With PBEsol, we obtain for InSi2VO8 in I-4m2 an average electron effective mass of 2.00 m_e.

With SCAN, we obtain for orthorhombic silicon(IV) oxide in Pna2₁, No. 33 (biaxially strained by +1.5% in the (001) plane) an average electron effective mass of 0.55 m_e. As measured, SiO2 (amorphous) has an electron mass of 0.5 m_e (film, tunnelling effective mass, thermally grown thin oxide, Fowler-Nordheim tunnelling).

Calculations on defect chalcopyrite zinc aluminum selenide (-2% axial strain in the [001] direction) with LDA yield an average electron effective mass of 0.17 m_e.

With PBEsol, we obtain for cubic barium fluorohydride in F4̄3m, No. 216 an average electron effective mass of 1.64 m_e.